K2TiBr4I2 (C2/m, monoclinic), (001) surface plane, thickness t = 18.7 Å; r2SCAN meta-GGA; surface energy γ 0.1 J m⁻²
Ni2GaSi (P4/mmm, tetragonal), (110) surface plane, thickness t = 7.9 Å; GGA-PBEsol; surface energy γ 1.2 J m⁻²
Ti2W2CN (I-4m2, tetragonal), (100) surface plane, thickness t = 4.2 Å; r2SCAN meta-GGA; surface energy γ 2.1 J m⁻²
Ag4Sn2Se5 (R-3m), (10-11) surface, 3.6 Å film; r2SCAN+D3(BJ)-ATM; surface energy γ 0.4 J m⁻²
TiNi2Ga (P4/mmm, tetragonal), (110) surface plane, thickness t = 6.4 Å; PET-OMat-S (machine-learned potential); surface energy γ 1.3 J m⁻²
Sc2Cu2Sn (P4/mbm, tetragonal), (100) surface plane, thickness t = 3.5 Å; DFT-LDA (remark: doubtful: it includes the strain energy of another functional's geometry); surface energy γ 1.6 J m⁻²
ordered In0.25Al0.75As0.75Sb0.25 (Cm, monoclinic), (010) surface plane, thickness t = 8.3 Å; r2SCAN+D3(BJ) (remark: doubtful: it includes the strain energy of another functional's geometry); surface energy γ 0.8 J m⁻²
Co3Al4 (R-3m, rhombohedral), (10-11) surface plane, thickness t = 6.8 Å; GGA-PBEsol; surface energy γ 2.3 J m⁻²